Task: estimate the r2SCAN+D3(BJ) result for VSCl (C2/m) (-2.4% uniaxial strain along [010]).
Answer: total energy per atom referenced to zero strain 5.909 meV atom⁻¹ and longitudinal stress in uniaxial tension (+) or compression (−) -3.781 GPa

Task: estimate the MACE-MPA-0 (machine-learned potential) result for TaHfBa2O6 (P4/mmm) (+2% (110) biaxial strain, out-of-plane dimension fixed).
Answer: total energy per atom referenced to zero strain 12.49 meV atom⁻¹ and mean in-plane stress (negative in compression) 6.535 GPa

Q: What does PET-OMat-S (machine-learned potential) give for triiron boride (Fe3B) (I-42m) (+3% (001) biaxial strain, out-of-plane dimension fixed)?
A: The total energy per atom referenced to zero strain is 20.47 meV atom⁻¹ and the mean in-plane stress (negative in compression) is 10.71 GPa.

Q: What does r²SCAN give for PbGe2Si5 (Pmm2) (+2.4% uniaxial deformation along [001])?
A: The total energy per atom referenced to zero strain is 4.096 meV atom⁻¹ and the longitudinal stress in uniaxial tension (+) or compression (−) is 2.453 GPa.